With DFT-HSE06, we obtain for monoclinic bismuth indium sulfide Bi3InS6 (space group P21/m, no. 11) a theoretical bandgap energy of 2.08 eV.
With DFT-r2SCAN, we obtain for the (10-12) facet of hexagonal tantalum gallium carbide Ta4GaC3 (space group P63/mmc, no. 194) a workfunction of 3.81 eV.
With DFT-HSE06, we obtain for a neutral O vacancy in Ag2ZnSiO4 (space group Pc) (O-rich) a formation enthalpy of 3.74 eV.
Calculations on interstitial Pd in 2H-MoS2 (space group P63/mmc) with the study of a defect in HSE06 (with r2SCAN+rVV10's lattice and size correction) yield a donor ionisation energy EC − ED calculated with HSE06 of 1.42 eV and a deepest defect energy level above the VBM or below the CBM, whichever is closer (DFT-HSE06) of 0.04 eV.